HSE12 gives HfW2Si2C5 (space group P3m1) a cell volume per atom of 12.3 Å³ per atom.
DFT-PBEsol gives Ga5InAs6 (space group P3m1) a formation energy per atom of -0.28 eV atom⁻¹.
LAK gives B2PSb (space group R3m) (+2% uniaxial strain along [11-20]) a calculated lowest direct bandgap of 1.209 eV.
DFT-HSE06 gives Cd2Mg2SSe3 (space group Amm2) (remark: without LO-TO splitting) a highest optical phonon frequency at Γ of 309 cm⁻¹.
DFT-PBEsol gives Ba4SbCl5 (space group Immm) (remark: doubtful: differences from other cells or methods may come from unequal k-meshes, smearings or other settings) a ⟨ε_∞⟩ of 4.220.
DFT-PBEsol gives Rb2NaTeF (space group P4/mmm) (remark: doubtful) a lowest optical-branch frequency at the BZ center (negative for an imaginary mode) of -43.60 cm⁻¹, a ⟨ε_∞⟩ of 4.183 and a direction-averaged n(0) of 2.045.
DFT-HSE06 gives WTaN2 (space group P3m1) (on the lattice of WMoN2) a DOS near E_F (about ±0.2 eV) of 0.605 states/eV per atom and an average band velocity magnitude at E_F of 3.219 10⁵ m/s.
SevenNet-l3i5 (machine-learned potential) gives Ni2LaCaSi4 (space group Amm2) (+3% biaxial strain in the (100) plane) a lowest optical-branch frequency at the BZ center (negative for an imaginary mode) of 63.35 cm⁻¹.
SevenNet-l3i5 (machine-learned potential) predicts that WAlS4 (space group Cmmm) has a formation energy per atom of -0.52 eV atom⁻¹.
DD-RSH-CAM predicts that Sc2H2O2SeS (space group Pm) has a calculated VBM–CBM gap of 3.57 eV.
DFT-PBEsol gives HfZrSnSe6 (space group R3) a DOS near E_F (about ±0.2 eV) of 0.154 states/eV per atom.
HISS gives MoRh2Zn (space group P4/mmm) an elastic stiffness constant C13 of 188.9 GPa, an elastic stiffness constant C33 of 324.4 GPa, an elastic stiffness constant C44 of 154.0 GPa, a Voigt-Reuss-Hill Poisson ratio ν_VRH of 0.285, a polycrystalline longitudinal sound velocity of 6.098 km/s and a transverse elastic wave velocity in the polycrystal of 3.344 km/s.
DFT-r2SCAN predicts that Sn7C (space group Amm2) has a density of 5.841 g/cc, an average nearest-neighbor distance ⟨d_NN⟩ of 2.534 Å, a unit cell dimension a of 4.384 Å, a lattice constant b of 8.804 Å, a c-axis length of 12.42 Å and a mean first-shell distance ⟨R⟩ for the Sn site of 2.734 Å.
DFT-PBEsol predicts that Al4Cu2Ru (space group I4/mmm) (remark: without LO-TO splitting) has a highest optical phonon frequency at Γ of 378 cm⁻¹.
PET-OMat-S (machine-learned potential) gives SrLiBi (space group I41md) an elastic stiffness constant C44 of 12.37 GPa, a Voigt-Reuss-Hill Poisson ratio ν_VRH of 0.260, a polycrystalline longitudinal sound velocity of 3.000 km/s, a transverse elastic wave velocity in the polycrystal of 1.709 km/s and a Debye temperature derived from elastic moduli of 180.0 K.
LAK gives Sn2AgPd2 (space group P3m1) a DOS near E_F (about ±0.2 eV) of 0.279 states/eV per atom.
DFT-HSE06 gives LaPdAs2 (space group R-3m) a DOS near E_F (about ±0.2 eV) of 0.475 states/eV per atom and an average band velocity magnitude at E_F of 4.156 10⁵ m/s.
DFT (LDA) predicts that ordered Sc0.25Ga0.25Al0.5N (space group P3m1) has a Debye temperature derived from elastic moduli of 660.0 K.
optB88-vdW gives CoIrTa (space group P63/mmc) a lowest optical-branch frequency at the BZ center (negative for an imaginary mode) of 108.2 cm⁻¹.
PET-OMat-S (machine-learned potential) predicts that CaPtSiGe2 (space group I4mm) (+2.4% biaxial strain in the (110) plane, other dimensions held) has a lowest optical-branch frequency at the BZ center (negative for an imaginary mode) of 85.16 cm⁻¹.
r2SCAN+SOC gives WVS2Se2 (space group Cm) a calculated VBM–CBM gap of 0.00 eV.
PET-OMAD-S (machine-learned potential) gives SrCuO2 (space group Cmcm) (-2% biaxial strain in the (010) plane) a cell volume per atom of 13.7 Å³ per atom.
PBEsol+D4 predicts that In3AuAs2Te2 (space group P-4m2) (at 4 GPa) (remark: without LO-TO splitting) has a highest optical phonon frequency at Γ of 234 cm⁻¹.
DFT-PBEsol gives Cu4CdO5 (space group I-4m2) a formation energy per atom of -0.52 eV atom⁻¹.